NaLi$_{5}$Sn$_{2}$ (P4/mmm) by r²SCAN → smallest principal plasma frequency ħω_p 4.90 eV, planar-surface α$_{s}$ 39 %, LSPR quality factor −ε′/ε″ (λ = 633 nm) 0.73, R(633 nm) 38 %, polarised reflectance contrast ΔR at 633 nm 5 points, middle principal plasma frequency normalised by the highest 1
SrPt$_{3}$B$_{2}$ (P6/mmm) by r²SCAN → smallest principal plasma frequency ħω_p 3.49 eV, planar-surface α$_{s}$ 39 %, LSPR quality factor −ε′/ε″ (λ = 532 nm) 0.37, R(532 nm) 58 %, T$_{vis}$ (daylight, 10 nm thick film) 32 %, polarised reflectance contrast ΔR at 532 nm 35 points
KCu$_{2}$S$_{2}$ (Pnnm) by r²SCAN → smallest principal plasma frequency ħω_p 0.41 eV, planar-surface α$_{s}$ 65 %, middle principal plasma frequency normalised by the highest 0.76
LiIrO$_{3}$ (R3c), wavelength: 633, thickness: 200 by PBEsol → smallest principal plasma frequency ħω_p 3.02 eV, middle principal plasma frequency normalised by the highest 1, optical transmission window width above the lowest-energy plasmon 0.00 eV, R(633 nm) 11 %, LSPR quality factor −ε′/ε″ (λ = 633 nm) 0.00, perceptual lightness L* 48
MoSi (Pm-3m) by r²SCAN → smallest principal plasma frequency ħω_p 7.97 eV, planar-surface α$_{s}$ 21 %, LSPR quality factor −ε′/ε″ (λ = 633 nm) 1.84, R(633 nm) 83 %, polarised reflectance contrast ΔR at 633 nm 0 points, middle principal plasma frequency normalised by the highest 1
ReO$_{2}$F (Cmmm) by r2SCAN+rVV10 → smallest principal plasma frequency ħω_p 0.27 eV, planar-surface α$_{s}$ 63 %, LSPR quality factor −ε′/ε″ (λ = 633 nm) 0.00, R(633 nm) 37 %, T$_{vis}$ (daylight, 10 nm thick film) 94 %, polarised reflectance contrast ΔR at 633 nm 83 points
MgCuAl (Imma), wavelength: 250, thickness: 10 by PBEsol → smallest principal plasma frequency ħω_p 5.47 eV, R(250 nm) 65 %, LSPR quality factor −ε′/ε″ (λ = 250 nm) 1.35, perceptual lightness L* 90, redness (a*) 1, b* -1
Ba$_{3}$N$_{4}$ (C2), wavelength: 633, thickness: 10 by r²SCAN → smallest principal plasma frequency ħω_p 0.60 eV, optical transmission window width above the lowest-energy plasmon 0.00 eV, R(633 nm) 49 %, LSPR quality factor −ε′/ε″ (λ = 633 nm) 0.00, perceptual lightness L* 70, redness (a*) 0.00